{"compound": "BaGaSnH", "space_group": "#156", "system": "Sn on the Ga site", "method": "DD-RSH-CAM", "(-1/+1) thermodynamic transition level above the valence band edge [eV]": 0.66, "(-1/+1) thermodynamic transition level below the conduction band edge [eV]": 0.16}
{"compound": "ordered Sn₀.₅Ge₀.₅Te", "space_group": "#160", "system": "As replacing Ge", "method": "DD-RSH-CAM", "remark": "further charges may be stable", "(-1/+1) thermodynamic transition level above the valence band edge [eV]": 0.11, "(-1/+1) thermodynamic transition level below the conduction band edge [eV]": 0.08}
{"compound": "Hg2GeSiAs4", "space_group": "I-4", "system": "Ge vacancy", "method": "HSE06", "remark": "further charges may be stable", "(0/+2) thermodynamic transition level above the valence band edge [eV]": 0.06, "(0/+2) thermodynamic transition level below the conduction band edge [eV]": 0.03}
{"compound": "SrSiN₂", "space_group": "#14", "system": "Fe replacing Sr", "method": "HSE06", "(0/+1) thermodynamic transition level above the valence band edge [eV]": 0.01, "donor ionization energy (0/+1) [eV]": 4.06, "acceptor ionization energy (-1/0) [eV]": 2.51, "(-1/0) thermodynamic transition level below the conduction band edge [eV]": 1.57}